DFT results

[PBE0] rutile tin dioxide, Zn–Nb defect pair (Zn(Sn)–Nb(Sn)): transition level above valence band (+1/0) = 0.81 eV, transition level above valence band (0/-1) = 1.28 eV
[hybrid DFT (HSE06)] beta-gallium oxide (C2/m, #12), Ag at an interstitial site (Agᵢ): transition level above valence band (+3/+2) = 0.45 eV, transition level below conduction band (+3/+2) = 3.75 eV, transition level above valence band (+2/+1) = 0.94 eV, transition level below conduction band (+2/+1) = 3.26 eV, transition level above valence band (+1/0) = 4.18 eV, transition level below conduction band (+1/0) = 0.03 eV